Calculated properties

Crystal	System	Theory	Remark	Relative potential energy (reference: substrate at rest, projectile far from the surface) [eV]
bare W(100) surface	one impact of a neutral 15 eV He atom, incident along the normal, on a line that passes 0.35 Å from W 1.5 Å below the top and 1.87 Å from W 3.1 Å below the top, slab at 0 K, at the moment of the greatest force on the projectile	RPBE on r²SCAN geometries	not checked against measurements; one trajectory, not a mean	13.59